Computed values

Crystal & Space group & Functional & Result \\
\hline
KFe(SeO4)2 & C2/m & r2SCAN+U & field gradient Vzz (K) -2.05 ×10²¹ V/m²; field gradient's asymmetry (K) 0.08; quadrupole coupling size (K) 2.98 MHz; highest NQR line (K) 1.49 MHz; field gradient Vzz (Fe) 1.95 ×10²¹ V/m²; field gradient's asymmetry (Fe) 0.82 \\
triclinic magnesium vanadium oxide MgV$_{5}$O$_{12}$ & P1, no. 1 & r2SCAN+U & energy above hull 58 meV/atom; density 4.11 g/cm³ \\
Cr3(P2O7)2 & P-1 & r2SCAN+U & elastic constant (C45) -6.6 GPa; elastic constant (C46) 9.6 GPa; elastic constant (C56) -5.8 GPa \\
BaCoTe2O8 & No. 12 & r2SCAN+U & volume 16.3 Å³/atom \\
triclinic C$_{18}$H$_{12}$BrNO$_{3}$ & P1, no. 1 & r2SCAN+rVV10 & hole mass (at 11° from [01−1]) 12 m_e; hole mass (at 15° from [011]) 20 m_e \\
monoclinic niobium platinum selenide NbPt$_{2}$Se$_{3}$ & P2$_{1}$/m, no. 11 & r2SCAN+rVV10 & states at the Fermi level per eV per atom of its element (Pt 5d) 0.36; states at the Fermi level per eV per atom of its element (Nb 4d) 0.51; states at the Fermi level per eV per atom of its element (Se 4p) 0.31 \\
Rh4IrIn5 & P4/mmm & r²SCAN & colour CIELAB (L*) 74; colour CIELAB (a*) 0.00; colour CIELAB (b*) 3; colour CIELAB (C*) 3 \\
monoclinic actinium copper cobalt oxide Ac$_{2}$CuCoO$_{6}$ & C2/m, no. 12 & r2SCAN+U & energy above hull 0.0 meV/atom; density 9.16 g/cm³; formation energy with spin-orbit coupling -2.416 eV/atom \\
monoclinic barium cerium selenide Ba$_{2}$Ce$_{3}$Se$_{8}$ & C2/m, no. 12 & r2SCAN+rVV10 & volume 34.8 Å³/atom \\
monoclinic C$_{7}$H$_{2}$NBr$_{2}$Cl & P2$_{1}$/m, no. 11 & r2SCAN + spin-orbit coupling & valence spin splitting 0.00 meV; valence spin splitting coefficient α 0.00 eV Å; conduction spin splitting 0.00 meV; conduction spin splitting coefficient α 0.00 eV Å \\
Cs2MgZn2S4 & C2/m & r2SCAN+rVV10 & mean electron effective mass 0.53 m_e \\
hexagonal K$_{2}$CaSi$_{2}$O$_{5}$(CO$_{3}$) & P6$_{3}$22, no. 182 & r2SCAN shifted to the HSE06 gap & refractive index at 589 nm (across c) 1.58; refractive index at 589 nm (along c) 1.54 \\
orthorhombic tungsten nitride WN & Pnma, no. 62 & r²SCAN & interband ε2 (0.5 eV) 25; interband ε2 (0.75 eV) 20; interband ε2 (1 eV) 22; interband ε2 (1.25 eV) 19; interband ε2 (1.5 eV) 27; interband ε2 (2 eV) 25 \\
LaPdSi3 & I4mm & r²SCAN & field gradient Vzz (La) 2.57 ×10²¹ V/m²; field gradient's asymmetry (La) 0.00; quadrupole coupling size (La) 12.8 MHz; highest NQR line (La) 2.74 MHz; field gradient Vzz (Pd) -0.98 ×10²¹ V/m²; field gradient's asymmetry (Pd) 0.00 \\
Ag3BiF7 & Cm & r²SCAN & bulk modulus 52 GPa \\
trigonal EuCd(OH)$_{2}$Cl$_{2}$ & P3m1, no. 156 & r²SCAN & interband ε2 (0.5 eV) 6.3; interband ε2 (0.75 eV) 1.3; interband ε2 (1 eV) 0.59; interband ε2 (1.25 eV) 0.38; interband ε2 (1.5 eV) 0.36; interband ε2 (2 eV) 0.55 \\